First-principles data

Crystal; Symmetry; System; Functional; Remark; Theoretical band gap [eV]; observed
SrPd3B; Imma; -; HSE06; -; 0.0; -
Hf-Zr-Cu-Ga compound HfZrCu₂Ga₂; P6̄m2, hexagonal; -0.5% uniaxial deformation along [0001]; HSE06; -; 0.0; -
cadmium zinc tin oxide (CdZn₃SnO₆); R3m, rhombohedral; -; GW (G0W0 from HSE06); -; 1.6; -
tin tantalum oxide (SnTaO₃); C2, monoclinic; (100)-plane biaxial strain: +1.6%; LDA; -; 0.0; -
magnesium nickel gallium oxide (Mg₂NiGaO₆); R3, rhombohedral; (0001)-plane biaxial strain: +1%; PBEsol; -; 0.0; -
Ba3P2O2Se6; P-3m1; -; evGW0@r²SCAN; -; 2.8; -
tantalum niobium carbide (TaNb₄C₅); R3̄m, rhombohedral; 6 GPa; PBEsol; -; 0.0; -
Sc2GeO4; R-3m; at 4.5 GPa; r2SCAN; -; 2.4; -
lead cadmium tin telluride (Pb₂CdSnTe₄); R3m, rhombohedral; -; GW (G0W0 from PBE); -; 0.4; -
LiAuH2S2; Pm; at 3 GPa; r2SCAN; -; 0.9; -
BaGaBO₄; Pnma, orthorhombic; -; TASK; -; 5.8; -
vanadium chromium phosphide (VCrP₈); C2, monoclinic; at the lattice parameters of TiCrP₈; LDA; -; 0.0; -
Hf₂SiPTe₂; P4̄m2, tetragonal; -; HSE06; -; 0.0; -
AsN₉; R3̄, rhombohedral; -; DSH; -; 6.2; -
barium zirconium titanium oxide (Ba₃ZrTi₂O₉); Amm2, orthorhombic; 6 GPa; GW (G0W0 from r²SCAN); -; 3.6; -
iron gallium silicide (Fe₃Ga₂Si₄); Cmcm, orthorhombic; -; r²SCAN+rVV10; -; 0.0; -
sulphur dioxide (SO₂); Aea2, orthorhombic; 1.5 GPa; PBEsol+D3(BJ); -; 2.5; -
Al6PAs5; R3; -; HSE06; -; 2.5; -
C₆H₈O₅; P2/c, monoclinic; 2 GPa; LDA; -; 2.8; -
molybdenum gold selenide (Mo₂AuSe₄); Fd3̄m, cubic; -; HSE03; not the ground state; 0.0; -
indium gallium arsenide (InGaAs₂); P3m1, trigonal; -; HSE06; -; 0.4; Ga0.5In0.5As (alloy): band gap 0.8 eV (polycrystal, 100 K, direct, n = 5e16 to 2.5e18 cm-3, photoconductivity)
Co-Ni-Sn compound Co₂NiSn; P4/mmm, tetragonal; at the lattice parameters of Co₂NiGa; HSEsol; -; 0.0; -
ScPb2TaO6; P4/mbm; -1% uniaxial strain along [100]; TM; -; 1.8; -
Zr₅SSe₅Te₄; P3m1, trigonal; -; HSE06+D3(BJ); -; 0.0; -